We ran transition-state theory with Eckart tunneling on PBE0-D3(BJ)//ωB97X-D3(BJ) on the gas-phase protolysis WO(NH2)3Cl + NH3 → WO(NH2)4 + HCl (remark: the same calculation in ωB97M-V missed its lab check on rates) and found that its log10 of the rate constant in cm³ molecule⁻¹ s⁻¹ (100 °C, high-pressure limit) is -23.1, its log10 of the rate constant in cm³ molecule⁻¹ s⁻¹ (200 °C, high-pressure limit) is -20.2, its log10 of the rate constant in cm³ molecule⁻¹ s⁻¹ (300 °C, high-pressure limit) is -18.5 and its log10 of the rate constant in cm³ molecule⁻¹ s⁻¹ (400 °C, high-pressure limit) is -17.5. We ran transition-state theory with Eckart tunneling on PW6B95-D3(BJ)//ωB97X-D3(BJ) on the gas-phase protolysis Mo(OH)F5 + H2O → Mo(OH)2F4 + HF (remark: the same calculation in ωB97M-V missed its lab check on rates) and found that its log10 of the rate constant in cm³ molecule⁻¹ s⁻¹ (100 °C, high-pressure limit) is -22.2, its log10 of the rate constant in cm³ molecule⁻¹ s⁻¹ (200 °C, high-pressure limit) is -20.6, its log10 of the rate constant in cm³ molecule⁻¹ s⁻¹ (300 °C, high-pressure limit) is -19.5 and its log10 of the rate constant in cm³ molecule⁻¹ s⁻¹ (400 °C, high-pressure limit) is -18.8. We ran transition-state theory with Eckart tunneling on CCSD(T)//ωB97X-D3(BJ) on the gas-phase formation of AlF3 and C2H6 from Al(C2H5)F2 and HF by protonolysis (remark: the same calculation in ωB97M-V missed its lab check on rates; overstated, as the saddle lies below the reactants) and found that its log10 of the rate constant in cm³ molecule⁻¹ s⁻¹ (100 °C, high-pressure limit) is -11.2, its log10 of the rate constant in cm³ molecule⁻¹ s⁻¹ (200 °C, high-pressure limit) is -11.6, its log10 of the rate constant in cm³ molecule⁻¹ s⁻¹ (300 °C, high-pressure limit) is -11.8 and its log10 of the rate constant in cm³ molecule⁻¹ s⁻¹ (400 °C, high-pressure limit) is -12.0. We ran transition-state theory with Eckart tunneling on PW6B95-D3(BJ)//ωB97X-D3(BJ) on the gas-phase protolysis Pt(MeCp)(CH3)2(NH2) + NH3 → Pt(MeCp)(CH3)(NH2)2 + CH4 (remark: the same calculation in ωB97M-V missed its lab check on rates) and found that its log10 of the rate constant in cm³ molecule⁻¹ s⁻¹ (100 °C, high-pressure limit) is -39.1, its log10 of the rate constant in cm³ molecule⁻¹ s⁻¹ (200 °C, high-pressure limit) is -33.9, its log10 of the rate constant in cm³ molecule⁻¹ s⁻¹ (300 °C, high-pressure limit) is -30.4 and its log10 of the rate constant in cm³ molecule⁻¹ s⁻¹ (400 °C, high-pressure limit) is -27.9. We ran transition-state theory with Eckart tunneling on r²SCAN-D4//ωB97X-D3(BJ) on the ligand redistribution Ta(CH3)3Cl2(g) + Ga(CH3)3(g) → Ta(CH3)4Cl(g) + Ga(CH3)2Cl(g) (remark: not checked against measurements; a lower saddle may exist) and found that its log10 of the rate constant in cm³ molecule⁻¹ s⁻¹ (100 °C, high-pressure limit) is -18.0, its log10 of the rate constant in cm³ molecule⁻¹ s⁻¹ (200 °C, high-pressure limit) is -17.4, its log10 of the rate constant in cm³ molecule⁻¹ s⁻¹ (300 °C, high-pressure limit) is -17.0 and its log10 of the rate constant in cm³ molecule⁻¹ s⁻¹ (400 °C, high-pressure limit) is -16.6. We ran transition-state theory with Eckart tunneling on PBE0-D3(BJ)//ωB97X-D3(BJ) on the gas-phase ligand exchange Cu(iPr-amd) + SiH(CH3)3 → CuH + Si(CH3)3(N(C(CH3)(NCH(CH3)2))(CH(CH3)2)) (iPr-amd: N,N'-diisopropylacetamidinate) (remark: not checked against measurements) and found that its log10 of the rate constant in cm³ molecule⁻¹ s⁻¹ (100 °C, high-pressure limit) is -16.9, its log10 of the rate constant in cm³ molecule⁻¹ s⁻¹ (200 °C, high-pressure limit) is -16.8, its log10 of the rate constant in cm³ molecule⁻¹ s⁻¹ (300 °C, high-pressure limit) is -16.6 and its log10 of the rate constant in cm³ molecule⁻¹ s⁻¹ (400 °C, high-pressure limit) is -16.5. We ran transition-state theory with Eckart tunneling on CCSD(T)//ωB97X-D3(BJ) on the homogeneous gas reaction YCl3 + SiF2 → Y(SiClF2)Cl2 (bond insertion) (remark: the same calculation in ωB97M-V missed its lab check on rates; overstated, as the saddle lies below the reactants; may be far slower at low pressure; its basis overbinds saddles with such heavy atoms, so the barrier is probably too low) and found that its log10 of the rate constant in cm³ molecule⁻¹ s⁻¹ (100 °C, high-pressure limit) is -12.4, its log10 of the rate constant in cm³ molecule⁻¹ s⁻¹ (200 °C, high-pressure limit) is -12.8, its log10 of the rate constant in cm³ molecule⁻¹ s⁻¹ (300 °C, high-pressure limit) is -13.1 and its log10 of the rate constant in cm³ molecule⁻¹ s⁻¹ (400 °C, high-pressure limit) is -13.2. When the gas-phase abstraction Ti(N(CH3)2)2Cl2 + H → Ti(CH3NCH2)(N(CH3)2)Cl2 + H2 is calculated with transition-state theory with Eckart tunneling on r²SCAN-D4//ωB97X-D3(BJ) (remark: not checked against measurements), the log10 of the rate constant in cm³ molecule⁻¹ s⁻¹ (100 °C, high-pressure limit) is -9.3, the log10 of the rate constant in cm³ molecule⁻¹ s⁻¹ (200 °C, high-pressure limit) is -9.6, the log10 of the rate constant in cm³ molecule⁻¹ s⁻¹ (300 °C, high-pressure limit) is -9.8 and the log10 of the rate constant in cm³ molecule⁻¹ s⁻¹ (400 °C, high-pressure limit) is -9.9. When the gas-phase formation of AlH(CH3S)(CH3) and CH4 from AlH(CH3)2 and CH3SH by protonolysis is calculated with transition-state theory with Eckart tunneling on PBE0-D3(BJ)//ωB97X-D3(BJ) (remark: the same calculation in ωB97M-V missed its lab check on rates), the log10 of the rate constant in cm³ molecule⁻¹ s⁻¹ (100 °C, high-pressure limit) is -14.5, the log10 of the rate constant in cm³ molecule⁻¹ s⁻¹ (200 °C, high-pressure limit) is -14.5, the log10 of the rate constant in cm³ molecule⁻¹ s⁻¹ (300 °C, high-pressure limit) is -14.4 and the log10 of the rate constant in cm³ molecule⁻¹ s⁻¹ (400 °C, high-pressure limit) is -14.3. When the abstraction SiH2I2(g) + GeH3(g) → SiH2I(g) + GeH3I(g) is calculated with transition-state theory with Eckart tunneling on PW6B95-D3(BJ)//ωB97X-D3(BJ), the log10 of the rate constant in cm³ molecule⁻¹ s⁻¹ (100 °C, high-pressure limit) is -14.6, the log10 of the rate constant in cm³ molecule⁻¹ s⁻¹ (200 °C, high-pressure limit) is -14.2, the log10 of the rate constant in cm³ molecule⁻¹ s⁻¹ (300 °C, high-pressure limit) is -14.0 and the log10 of the rate constant in cm³ molecule⁻¹ s⁻¹ (400 °C, high-pressure limit) is -13.8. When the gas-phase formation of NbH2Cl3 and HCl from NbHCl4 and H2 by protonolysis is calculated with transition-state theory with Eckart tunneling on CCSD(T)//ωB97X-D3(BJ) (remark: the same calculation in ωB97M-V missed its lab check on rates; its basis overbinds saddles with such heavy atoms, so the barrier is probably too low), the log10 of the rate constant in cm³ molecule⁻¹ s⁻¹ (100 °C, high-pressure limit) is -29.5, the log10 of the rate constant in cm³ molecule⁻¹ s⁻¹ (200 °C, high-pressure limit) is -25.8, the log10 of the rate constant in cm³ molecule⁻¹ s⁻¹ (300 °C, high-pressure limit) is -23.3 and the log10 of the rate constant in cm³ molecule⁻¹ s⁻¹ (400 °C, high-pressure limit) is -21.6. When the abstraction WF6(g) + GeH3(g) → WF5(g) + GeH3F(g) is calculated with transition-state theory with Eckart tunneling on PBE0-D3(BJ)//ωB97X-D3(BJ) (remark: not checked against measurements; strong spin-orbit coupling is left out), the log10 of the rate constant in cm³ molecule⁻¹ s⁻¹ (100 °C, high-pressure limit) is -11.6, the log10 of the rate constant in cm³ molecule⁻¹ s⁻¹ (200 °C, high-pressure limit) is -11.6, the log10 of the rate constant in cm³ molecule⁻¹ s⁻¹ (300 °C, high-pressure limit) is -11.6 and the log10 of the rate constant in cm³ molecule⁻¹ s⁻¹ (400 °C, high-pressure limit) is -11.6.